With r2SCAN meta-GGA, we obtain for AlC2GeTi4 [P-6m2] a resistivity at 300 K of 18 μΩ cm.
Calculations on Nb3Ga2 [P4/mbm] with HSE06 hybrid DFT yield an energy of formation of -0.5 eV per atom.